ilmenite-type LiAsO3 (R-3) by r²SCAN+rVV10 -> Fröhlich coupling α of the electrons 1.90, binding of the electrons' large polaron 165.5 meV, mass of the electrons' large polaron 0.797 mₑ, Fröhlich coupling α of the holes 5.96, static permittivity behind the polarons 9.9, mean energy of the longitudinal polar phonons 85 meV
BeCdGe2P4 (I-4) by r2SCAN -> Fröhlich coupling α of the electrons 0.13, binding of the electrons' large polaron 5.9 meV, mass of the electrons' large polaron 0.284 mₑ, Fröhlich coupling α of the holes 0.15, binding of the holes' large polaron 6.9 meV, mass of the holes' large polaron 0.352 mₑ